First-principles data

crystal & case & functional & remark & lower limit of log10 of the uptake rate on Cu(111) over that on SiOCH (150 °C) & lower limit of log10 of the uptake rate on Cu(111) over that on SiOCH (250 °C) & lower limit of log10 of the uptake rate on Cu(111) over that on SiOCH (350 °C) & upper limit of log10 of the uptake rate on Cu(111) over that on SiOCH (150 °C) & upper limit of log10 of the uptake rate on Cu(111) over that on SiOCH (250 °C) & upper limit of log10 of the uptake rate on Cu(111) over that on SiOCH (350 °C) \\
\hline
bare Cu(111) versus methylated amorphous SiO2 (a model of SiOCH), with 2.8 Si-CH3 and 1.4 OH per nm² & initial uptake of tricarbonyl(1,3-cyclohexadiene)ruthenium after the inhibitor (dimethylamino)trimethylsilane (100 Pa; a full layer wherever it stays), precursor at 10 Pa & transition-state theory on rev-vdW-DF2//r2SCAN+rVV10 (no better than guessing on published processes) & this method missed its lab check on sticking probabilities; first steps on ideal surfaces, not a film's selectivity; one patch of a glass that a learned potential made; the limits are for a further step that takes 1 s or no time; the slab may have a lower form; this approach missed its lab check on selectivity; uptake on SiOCH may be too low & 17.1 & 11.7 & 8.0 & 47.7 & 39.7 & 34.1 \\